First-principles data

## AgTeSe3 in C2/m
r2SCAN+rVV10 results
mean Bader basin volume (Ag): 21.7 Å³
mean Bader basin volume (Te): 32.2 Å³
mean Bader basin volume (Se): 29.1 Å³

## monoclinic Sc3RhSi3 in C2/m
DFT-r2SCAN results
mean Bader basin volume (Sc): 11.6 Å³
mean Bader basin volume (Rh): 21.0 Å³
mean Bader basin volume (Si): 21.9 Å³

## tetragonal Sc2ZrAu2 in P4/mbm
DFT-r2SCAN results
mean Bader basin volume (Sc): 11.4 Å³
mean Bader basin volume (Zr): 21.9 Å³
mean Bader basin volume (Au): 29.3 Å³

## T2-phase Ta5GeB2
DFT-r2SCAN results
mean Bader basin volume (Ta): 14.6 Å³
mean Bader basin volume (Ge): 18.0 Å³
mean Bader basin volume (B): 11.1 Å³

## tetragonal ordered SrBr1.6Cl0.4 in P4/n
r2SCAN+rVV10 results
mean Bader basin volume (Sr): 19.0 Å³
mean Bader basin volume (Br): 37.2 Å³
mean Bader basin volume (Cl): 29.2 Å³

## Sr6PaO8 in Fm-3m
DFT-r2SCAN results
mean Bader basin volume (Sr): 17.7 Å³
mean Bader basin volume (Pa): 17.0 Å³
mean Bader basin volume (O): 18.3 Å³

## orthorhombic platinum tetrafluoride (PtF4) in Fdd2
DFT-r2SCAN results
mean Bader basin volume (Pt): 12.3 Å³
mean Bader basin volume (F): 12.8 Å³

## MnAu3Zn4 in I4/mmm
DFT-r2SCAN results
mean Bader basin volume (Mn): 12.4 Å³
mean Bader basin volume (Au): 20.6 Å³
mean Bader basin volume (Zn): 12.2 Å³

## Sr2PtIrO6 in C2/m
DFT-r2SCAN results
mean Bader basin volume (Sr): 15.9 Å³
mean Bader basin volume (Pt): 18.4 Å³
mean Bader basin volume (Ir): 11.1 Å³
mean Bader basin volume (O): 12.4 Å³

## orthorhombic SrZn2GaSi in Imm2
DFT-r2SCAN results
mean Bader basin volume (Sr): 18.4 Å³
mean Bader basin volume (Zn): 18.0 Å³
mean Bader basin volume (Ga): 19.4 Å³
mean Bader basin volume (Si): 23.7 Å³

## InGaS2 in I4/mcm
DFT-r2SCAN results
mean Bader basin volume (In): 24.5 Å³
mean Bader basin volume (Ga): 12.1 Å³
mean Bader basin volume (S): 27.7 Å³

## triclinic C8H18N12 in P-1
r2SCAN+rVV10 results
mean Bader basin volume (C): 7.2 Å³
mean Bader basin volume (H): 5.0 Å³
mean Bader basin volume (N): 13.6 Å³

## monoclinic AgAl5Te8 in C2
r2SCAN+rVV10 results
mean Bader basin volume (Ag): 24.4 Å³
mean Bader basin volume (Al): 8.8 Å³
mean Bader basin volume (Te): 45.9 Å³

## monoclinic Bi2AlS4Cl in C2/m
r2SCAN+rVV10 results
mean Bader basin volume (Bi): 21.4 Å³
mean Bader basin volume (Al): 5.0 Å³
mean Bader basin volume (S): 26.0 Å³
mean Bader basin volume (Cl): 26.8 Å³

## Ca2RhAg in P4/mmm
DFT-r2SCAN results
mean Bader basin volume (Ca): 13.7 Å³
mean Bader basin volume (Rh): 31.5 Å³
mean Bader basin volume (Ag): 28.9 Å³

## PrNdCu2O2S2 in P4mm
DFT-r2SCAN results
mean Bader basin volume (Pr): 17.8 Å³
mean Bader basin volume (Nd): 17.2 Å³
mean Bader basin volume (Cu): 12.7 Å³
mean Bader basin volume (O): 12.8 Å³
mean Bader basin volume (S): 22.9 Å³

## Mn2RuRh in P4/mmm
DFT-r2SCAN results
mean Bader basin volume (Mn): 10.2 Å³
mean Bader basin volume (Ru): 17.0 Å³
mean Bader basin volume (Rh): 17.1 Å³

## trigonal KCdNpBr6 in P-31c
r2SCAN+U results
mean Bader basin volume (K): 23.3 Å³
mean Bader basin volume (Cd): 17.2 Å³
mean Bader basin volume (Np): 22.4 Å³
mean Bader basin volume (Br): 43.0 Å³

## monoclinic Y8Se3S4 in C2/m
DFT-r2SCAN results
mean Bader basin volume (Y): 18.4 Å³
mean Bader basin volume (Se): 31.3 Å³
mean Bader basin volume (S): 27.9 Å³

## orthorhombic ordered K0.25Na0.5Li0.25H in Cmcm
DFT-r2SCAN results
mean Bader basin volume (K): 21.8 Å³
mean Bader basin volume (Na): 10.0 Å³
mean Bader basin volume (Li): 3.8 Å³
mean Bader basin volume (H): 18.0 Å³

## orthorhombic TiNiAs in Pnma
DFT-r2SCAN results
mean Bader basin volume (Ti): 10.4 Å³
mean Bader basin volume (Ni): 12.2 Å³
mean Bader basin volume (As): 18.2 Å³

## orthorhombic NaIn2F7 in Cmmm
DFT-r2SCAN results
mean Bader basin volume (Na): 11.2 Å³
mean Bader basin volume (In): 10.5 Å³
mean Bader basin volume (F): 15.6 Å³

## La6RhAu2 in P21/c
DFT-r2SCAN results
mean Bader basin volume (La): 30.7 Å³
mean Bader basin volume (Rh): 29.6 Å³
mean Bader basin volume (Au): 38.5 Å³

## tetragonal La2Au3InGe4 in P-4m2
DFT-r2SCAN results
mean Bader basin volume (La): 23.2 Å³
mean Bader basin volume (Au): 24.5 Å³
mean Bader basin volume (In): 21.1 Å³
mean Bader basin volume (Ge): 19.3 Å³